compound & space group & method & result \\
\hline
RuTa$_{4}$W & P4/mmm & PBEsol & frequency of the lowest Γ-point optical mode (negative values denote imaginary frequencies) 74.44 cm-1 \\
AlFeNi$_{4}$ & C2/m & EAM (force field) & frequency of the lowest Γ-point optical mode (negative values denote imaginary frequencies) 111.5 cm-1 \\
FHfS$_{2}$Tl & P2$_{1}$/m & SevenNet-l3i5 (machine-learned potential) & frequency of the lowest Γ-point optical mode (negative values denote imaginary frequencies) 25.19 cm-1 \\
HgIn$_{4}$Se$_{3}$ & Pmn2$_{1}$ & PBEsol & frequency of the lowest Γ-point optical mode (negative values denote imaginary frequencies) 20.62 cm-1 \\
SrThCl6 & R-3 & PBEsol & frequency of the lowest Γ-point optical mode (negative values denote imaginary frequencies) 47.01 cm-1; direction-averaged optical dielectric constant 2.970; directionally averaged long-wavelength refractive index 1.723; extraordinary minus ordinary refractive index 0.011 \\
La$_{4}$Mg$_{5}$Y & P4/mmm & PBEsol & frequency of the lowest Γ-point optical mode (negative values denote imaginary frequencies) 48.87 cm-1 \\
La3ZnAl3Si2 & P-62m & PBEsol & frequency of the lowest Γ-point optical mode (negative values denote imaginary frequencies) 79.53 cm-1 \\
MoSc$_{2}$Si$_{2}$ & P4/mbm & SevenNet-0 (machine-learned potential) & frequency of the lowest Γ-point optical mode (negative values denote imaginary frequencies) 87.90 cm-1 \\